Computed values

Task: estimate the HSE06 result for CeZnN<sub>2</sub> (R-3m).
Answer: calculated E<sub>g</sub> 2.5 eV